hybrid DFT (HSE06) predicts that a carbon-for-silicon substitution neighboring the silicon vacancy in α-quartz silicon(IV) oxide (charge -3, spin 1/2, about C1 symmetry, nucleus: Si with 4 O at 1.60 to 1.64 Å, 1.6 Å from the atom with the most spin) (remark: HSE06, which gave the structure, may spread the hole too far; the isotropic part lacks core polarization) has a ²⁹Si A-tensor principal component of least magnitude of 28.5 MHz, an intermediate-magnitude principal value of the ²⁹Si hyperfine tensor of 34.3 MHz and a silicon-29 hyperfine interaction along the principal axis of strongest coupling of 36.4 MHz.